DFT results

crystal & symmetry & functional & computed bandgap [eV] \\
\hline
SrHf(AsO4)2 & C2/m & HSE06 hybrid DFT & 5.87 \\